First-principles data

formula  space group  case  method  ratio of κph along the most conductive direction to that along the least conductive (300 K, Boltzmann equation, r²SCAN+U)  r2SCAN+U BTE mode-averaged phonon linewidth normalized by frequency at 300 K [%]  wave-like tunneling fraction of the lattice thermal conductivity at 300 K from the Boltzmann transport equation with r2SCAN+U [%]
MnF4  I-42d  temperature: 300  Boltzmann equation in r²SCAN+U  1.34  5.5  51